First-principles data

Calculations on La2OTe2 in Ibam with r²SCAN+rVV10 yield a bandgap pressure coefficient α_P of -50.3 meV/GPa, a calculated slope of E_g versus the natural logarithm of volume of 3.17 eV, a calculated slope of the minimum direct gap vs. ln(V/V_0) of 3.11 eV and a bulk modulus of 63.1 GPa.

With r2SCAN, we obtain for Ba2Cu3F10 in C2/m a bandgap pressure coefficient α_P of 23.4 meV/GPa, a calculated slope of E_g versus the natural logarithm of volume of -1.57 eV, a calculated slope of the minimum direct gap vs. ln(V/V_0) of -1.52 eV, a relative change in magnetic moment per unit volumetric strain, (dM/M)/(dV/V) of 0.02 and a bulk modulus of 67.2 GPa.

Calculations on LiYPtSn in F-43m with r2SCAN yield a bandgap pressure coefficient α_P of 24.9 meV/GPa, a calculated slope of E_g versus the natural logarithm of volume of -2.54 eV, a calculated slope of the minimum direct gap vs. ln(V/V_0) of -2.84 eV and a bulk modulus of 102 GPa.

With r²SCAN+rVV10, we obtain for Sb3AsTe6 in P21/m a bandgap pressure coefficient α_P of 33.1 meV/GPa, a calculated slope of E_g versus the natural logarithm of volume of -0.74 eV, a calculated slope of the minimum direct gap vs. ln(V/V_0) of 0.38 eV and a bulk modulus of 22.4 GPa.

Calculations on C6H18Cl4MnN2 in P21/c with r²SCAN+rVV10 yield a bandgap pressure coefficient α_P of -67.9 meV/GPa, a calculated slope of E_g versus the natural logarithm of volume of 1.32 eV, a calculated slope of the minimum direct gap vs. ln(V/V_0) of 1.20 eV, a relative change in magnetic moment per unit volumetric strain, (dM/M)/(dV/V) of 0.12 and a bulk modulus of 19.5 GPa.

Calculations on CuScSnSe2S in Cmcm with r2SCAN yield a bandgap pressure coefficient α_P of -41.5 meV/GPa, a calculated slope of E_g versus the natural logarithm of volume of 2.69 eV, a calculated slope of the minimum direct gap vs. ln(V/V_0) of 2.50 eV and a bulk modulus of 64.7 GPa.

Calculations on La2MgO4 in Cmce with r2SCAN yield a bandgap pressure coefficient α_P of -49.3 meV/GPa, a calculated slope of E_g versus the natural logarithm of volume of 6.21 eV, a calculated slope of the minimum direct gap vs. ln(V/V_0) of 6.21 eV and a bulk modulus of 126 GPa.

With r²SCAN+rVV10, we obtain for SrSnS2 in Pmn21 a bandgap pressure coefficient α_P of -83.5 meV/GPa, a calculated slope of E_g versus the natural logarithm of volume of 4.01 eV, a calculated slope of the minimum direct gap vs. ln(V/V_0) of 4.17 eV and a bulk modulus of 48.1 GPa.